{"formula": "gamma''-iron mononitride (110)", "case": "5.9 Å thick film", "xc": "DFT-PBEsol", "remark": "doubtful", "average nearest-neighbor distance ⟨dNN⟩ [Å]": 1.753, "film thickness (nucleus to nucleus) [Å]": 4.524, "shortest nearest-neighbor distance [Å]": 1.721}
{"formula": "ScTaB4", "sg": "Pmmm, no. 47", "case": "neutral Sc antisite on the Ta site, (001) biaxial strain ε = -1.5% (a {10-10} plane of the underlying hexagonal structure), 24 atoms per cell", "xc": "DFT-PBEsol", "density of states within about 0.4 eV of the Fermi energy [states/eV per atom]": 0.148}
{"formula": "ZrTiH4", "sg": "C2/m", "case": "neutral Ti vacancy, 24-atom cell", "xc": "DFT (r2SCAN)", "avg. 1NN radial relaxation around the defect (+ outward, − inward) [Å]": 0.088, "maximum atomic displacement in the host lattice [Å]": 0.116}
{"formula": "alumina (Al2O3)", "sg": "R3m, no. 160", "case": "Al-site Pb (6-fold site), 1-in-14 replacement", "xc": "DFT (r2SCAN)", "a-axis lattice constant [Å]": 3.060, "lattice parameter c [Å]": 17.43, "doped-site bond distance d_avg, averaged over the 6 nearest neighbours [Å]": 2.285, "relative variation of the volume per atom [%]": 4.338}
{"formula": "w-BN", "sg": "P63mc", "case": "(11-20) surface, 7.7 Å film", "xc": "PET-OMAD-S (machine-learned potential)", "surface energy [J m-2]": 2.48}
{"formula": "L12-ordered Fe3Pt (111)", "case": "8.5 Å thick film", "xc": "DFT-PBEsol", "electron work function [eV]": 5.03}
{"formula": "InGa2Se3", "sg": "P3m1, no. 156", "case": "neutral Ga monovacancy (site 1 of 4), 36 atoms/cell", "xc": "PBE+D3(BJ)", "remark": "doubtful", "M_tot per cell [Bohr magnetons]": 0.105, "maximum atom-resolved spin moment [Bohr magnetons]": 0.004}
{"formula": "manganese selenide (MnSe)", "sg": "Fm-3m, no. 225", "case": "(001)-oriented surface, 12.8 Å thick film", "xc": "DFT-PBE", "density of states within about 0.2 eV of the Fermi energy [states/eV per atom]": 0.619, "electron spin polarization in an energy window around EF [%]": -29.53, "maximum atom-resolved spin moment [Bohr magnetons]": 3.837}
{"formula": "CoNi2Cu3", "sg": "P3m1, no. 156", "case": "Ni-site Ga (next to 6 Cu and 6 Ni), doped with 25% gallium", "xc": "TPSS", "density of states within about 0.4 eV of the Fermi energy [states/eV per atom]": 0.766, "electron spin polarization in an energy window around EF [%]": -48.64, "M_tot per cell [Bohr magnetons]": 4.647, "maximum atom-resolved spin moment [Bohr magnetons]": 1.667}
{"formula": "GeSiN2O", "sg": "P21", "case": "(001) surface, 4.8 Å film", "xc": "DFT-PBEsol", "average nearest-neighbor distance ⟨dNN⟩ [Å]": 1.705, "film thickness (nucleus to nucleus) [Å]": 2.904, "shortest nearest-neighbor distance [Å]": 1.682}
{"formula": "RbTiPBr2 (11-20)", "sg": "P-6m2, no. 187", "case": "6.3 Å thick film", "xc": "DFT-PBEsol", "CBM depth below vacuum [eV]": 3.25}
{"formula": "tungsten diselenide (WSe2)", "case": "atomically thin sheet", "xc": "DFT-PBEsol", "CBM depth below vacuum [eV]": 3.43}